First-principles data

NaFeO2 [#166], AFM, alternating (10-11) planes by HSE → magnetization M 0.00 μ_B/atom
ZrFe4Al8 [#139], FM ordering by GGA-PBEsol → magnetization M 0.36 μ_B/atom
Ca2ZrVS6 [#164] by GGA-PBE → magnetization M 0.07 μ_B/atom
FeMoSi2 [#4], shear strain of +4.5% between the [010] and [100] directions by GGA-PBE → magnetization M 0.17 μ_B/atom
TaCr7Co4As12 [#6] by GGA-PBE → magnetization M 0.64 μ_B/atom
Co3Ni [#10] by WC → magnetization M 1.37 μ_B/atom
EuPbSiO4 [#19] by PBE+U → magnetization M 1.00 μ_B/atom
SmB5P [#99] by GGA-PBEsol → magnetization M 0.86 μ_B/atom
Mn2IrCo [C2/m], at 7.5 GPa by AM05 (remark: not the ground state) → magnetization M 0.00 μ_B/atom
PbFe2SnO6 [#146], -0.8% [0001] uniaxial strain by GGA-PBEsol → magnetization M 0.00 μ_B/atom
CoRu3GeSi3 [#6] by LDA → magnetization M 0.02 μ_B/atom
antiperovskite ZnCo3C by GGA-PBE → magnetization M 0.21 μ_B/atom
fcc Co, AFM, alternating (111) planes by LDA → magnetization M 0.00 μ_B/atom [experiment: Co (fcc, Fm-3m): saturation moment per atom = 1.7 μB (bulk phase value)]
CsFe2SiAs [I4mm], spins ferromagnetic by optB88-vdW → magnetization M 0.48 μ_B/atom
NiAg [#166] by GGA-PBEsol → magnetization M 0.16 μ_B/atom
orthorhombic Ca3Mn2O7 [#36] by PBE+U → magnetization M 0.50 μ_B/atom
BaSrCoNiO5 [#47], P = 8 GPa by LDA → magnetization M 0.38 μ_B/atom
VNbO4 [#51], FM ordering by PBE+U → magnetization M 0.33 μ_B/atom
HfCrNbN3 [#107] by GGA-PBE → magnetization M 0.37 μ_B/atom
Mn2AlBi3 [#187], P = 9 GPa by GGA-PBE → magnetization M 0.87 μ_B/atom
goethite (HFeO2) [#62], (010) biaxial strain, ε_∥ = +3%, ε_⊥ = 0 by GGA-PBE → magnetization M 0.00 μ_B/atom
CoFe2 [#69], biaxially strained by -3% in the (001) plane by GGA-PBEsol → magnetization M 2.24 μ_B/atom
Ba2ZrMoO6 [#225], -3.6% [111] uniaxial strain by GGA-PBEsol → magnetization M 0.05 μ_B/atom
Ir5CoAl6 [#65] by GGA-PBE → magnetization M 0.05 μ_B/atom